Simulation summary

Pt2ZnAl [I4/mmm], (112) surface by r²SCAN+rVV10 -> surface energy σ 1.56 J m-2